Computed values

Pb3HgS2Se2 [R3m, No. 160] by r²SCAN+SOC => energy of formation -0.44 eV per atom
ZrMoN2 [P-6m2, No. 187] by DFT-LDA => energy of formation -1.30 eV per atom
FrTl2NbSe2S2 [Fmm2, No. 42] by PBEsol+SOC (remark: doubtful: it includes the strain energy of another functional's geometry) => energy of formation -0.73 eV per atom
Y3NiAl5 [P-62m, No. 189] by SCAN => energy of formation -0.63 eV per atom
tungsten triselenide [Im-3, No. 204] by r2SCAN meta-GGA => energy of formation -0.20 eV per atom
Hf3GeO8 [Pmmm, No. 47] by r²SCAN+D3(BJ) => energy of formation -3.23 eV per atom
MnRuNiAl [F-43m, No. 216] by AM05 => energy of formation -0.31 eV per atom
Mg2AuIn [Fm-3m, No. 225] by r²SCAN-L => energy of formation -0.26 eV per atom